DFT results

[GGA-PBEsol] ordered ZnIn₀.₅Al₁.₅O₄ [R3̄m], under +2.4% shear between [11̄00] and [0001]: energy relative to the unstrained cell = 1.463 meV/atom, shear stress = 1.889 GPa
[EDIP (force field)] 51R-SiC [R3m], +1.5% biaxial strain in the (0001) plane: energy relative to the unstrained cell = 7.251 meV/atom, mean in-plane stress, positive in tension = 7.333 GPa
[WC] ordered Cd₀.₂₅Mg₀.₇₅O [Cm], under +5.4% shear between [010] and [001]: energy relative to the unstrained cell = 3.816 meV/atom, shear stress = 1.726 GPa
[PET-OMat-S+D3(BJ) (machine-learned potential)] ordered WS₁.₂₅Se₀.₇₅ [Pm], biaxially strained by +3% in the (001) plane: energy relative to the unstrained cell = 24.65 meV/atom, mean in-plane stress, positive in tension = 6.854 GPa
[MACE-MPA-0 (machine-learned potential)] Al2 Ge2 Ni7 [P6̄m2], biaxially strained by -1.5% in the (0001) plane: energy relative to the unstrained cell = 7.014 meV/atom, mean in-plane stress, positive in tension = -6.162 GPa
[GGA-PBE] N5 Sc4 Y1 [C2/m], -4.5% equibiaxial strain in (010), other strain components zero: energy relative to the unstrained cell = 81.66 meV/atom, mean in-plane stress, positive in tension = -26.10 GPa
[GGA-PBEsol] alpha-quartz SiO2 [P3121], +2.25% biaxial strain in the (0001) plane, other dimensions held: energy relative to the unstrained cell = 2.130 meV/atom, mean in-plane stress, positive in tension = 1.511 GPa
[MACE-MPA-0 (machine-learned potential)] ordered Ge₀.₇₅Si₀.₂₅O₂ [R3̄], +1.6% axial strain in the [11̄00] direction: energy relative to the unstrained cell = 2.626 meV/atom, uniaxial stress, positive in tension = 6.031 GPa
[PBE+D4] B1 rubidium fluoride, -3% equibiaxial strain in (110), other strain components zero: energy relative to the unstrained cell = 8.859 meV/atom, mean in-plane stress, positive in tension = -2.185 GPa
[GGA-PBE] HfWO5 [Pm], -0.75% biaxial strain in the (100) plane: energy relative to the unstrained cell = 1.280 meV/atom, mean in-plane stress, positive in tension = -1.686 GPa
[MACE-MPA-0+D3(BJ) (machine-learned potential)] Bi2Se3 [Pnma], -1.6% biaxial strain in the (010) plane: energy relative to the unstrained cell = 2.645 meV/atom, mean in-plane stress, positive in tension = -0.953 GPa
[MACE-MPA-0 (machine-learned potential)] PtCo2Ni [P3m1], -1.6% uniaxial strain along [1-100]: energy relative to the unstrained cell = 2.729 meV/atom, uniaxial stress, positive in tension = -4.372 GPa
[PET-OMat-S (machine-learned potential)] NiCo2S4 [Fd-3m], +3% uniaxial strain along [001], other dimensions held: energy relative to the unstrained cell = 7.741 meV/atom, uniaxial stress, positive in tension = 5.634 GPa
[PBE+D3(BJ)] Al3PAs2 [P3m1], +1.5% biaxial strain in the (0001) plane, other dimensions held: energy relative to the unstrained cell = 5.744 meV/atom, mean in-plane stress, positive in tension = 2.699 GPa
[PET-MAD-S 1.6 (machine-learned potential)] ordered In₀.₅Ga₀.₅AlO₃ [Cm], biaxially strained by +0.5% in the (001) plane: energy relative to the unstrained cell = 0.220 meV/atom, mean in-plane stress, positive in tension = 0.653 GPa
[rev-vdW-DF2] Sn2SeTe [Amm2], +3% biaxial strain in the (001) plane: energy relative to the unstrained cell = 17.23 meV/atom, mean in-plane stress, positive in tension = 2.996 GPa
[SevenNet-0 (machine-learned potential)] O6 Ru1 Sr2 Ta1 [P4/mmm], biaxially strained by +1.6% in the (001) plane: energy relative to the unstrained cell = 6.367 meV/atom, mean in-plane stress, positive in tension = 4.795 GPa
[PBE+D3(BJ)] ordered In₀.₂₅Ga₀.₇₅Se₀.₅S₀.₅ [P3m1], under uniaxial strain of +3% in the [11̄00] direction, other dimensions fixed: energy relative to the unstrained cell = 5.824 meV/atom, uniaxial stress, positive in tension = 2.506 GPa
[MACE-MPA-0 (machine-learned potential)] Zn3SSeTe [P3m1], -1.5% biaxial strain in the (0001) plane, other dimensions held: energy relative to the unstrained cell = 4.200 meV/atom, mean in-plane stress, positive in tension = -1.899 GPa
[WC] Ga1 P1 S1 Zn1 [R3m], biaxially strained by -1% in the (0001) plane: energy relative to the unstrained cell = 2.169 meV/atom, mean in-plane stress, positive in tension = -1.754 GPa
[PET-OMat-S (machine-learned potential)] WMo5N6 [C2/m], +4.5% shear strain between [100] and [010]: energy relative to the unstrained cell = 16.72 meV/atom, shear stress = 11.73 GPa
[rigid-ion Morse (force field)] inverse spinel magnesium orthostannate [Imma], under +1.5% shear between [010] and [001]: energy relative to the unstrained cell = 0.734 meV/atom, shear stress = 1.348 GPa
[MACE-MPA-0 (machine-learned potential)] Cr1 O8 V3 [Cmmm], biaxially strained by +1.5% in the (001) plane: energy relative to the unstrained cell = 2.264 meV/atom, mean in-plane stress, positive in tension = 2.453 GPa
[GGA-PBEsol] Ca1 Cd4 Sb4 Zr1 [P2/m], biaxially strained by -1% in the (001) plane: energy relative to the unstrained cell = 1.438 meV/atom, mean in-plane stress, positive in tension = -0.741 GPa
[SevenNet-l3i5 (machine-learned potential)] titanium orthosilicate (TiSiO₄) [Pnc2], biaxially strained by -1% in the (001) plane: energy relative to the unstrained cell = 2.758 meV/atom, mean in-plane stress, positive in tension = -4.861 GPa
[rigid-ion Morse (force field)] scandium orthoaluminate (ScAlO₃) [R3c], +2% axial strain in the [11̄00] direction: energy relative to the unstrained cell = 3.664 meV/atom, uniaxial stress, positive in tension = 5.787 GPa
[GFN1-xTB (tight binding)] anatase (titania), biaxially strained by +0.8% in the (100) plane: energy relative to the unstrained cell = 0.451 meV/atom, mean in-plane stress, positive in tension = 0.884 GPa
[EAM (force field)] Co5 Fe4 Ni1 [P4/mmm], -1.5% axial strain in the [100] direction: energy relative to the unstrained cell = 0.392 meV/atom, uniaxial stress, positive in tension = -0.774 GPa
[DFT-LDA] Al1 As6 Ga3 In2 [P3m1], biaxially strained by -0.5% in the (0001) plane: energy relative to the unstrained cell = 0.540 meV/atom, mean in-plane stress, positive in tension = -0.737 GPa
[GGA-PBE] rhombohedral CsGeCl3 [R3m], +0.75% uniaxial strain along [1-100]: energy relative to the unstrained cell = 0.035 meV/atom, uniaxial stress, positive in tension = 0.092 GPa
[GGA-PBEsol] As1 Nb4 P5 Ta2 [Cm], +2% axial strain in the [010] direction: energy relative to the unstrained cell = 4.625 meV/atom, uniaxial stress, positive in tension = 4.715 GPa
[WC] ordered ZrS₀.₅SeTe₀.₅, sheet, ε_biax = +2% in plane: energy relative to the unstrained cell = 6.861 meV/atom, mean in-plane stress, positive in tension = 1.411 N/m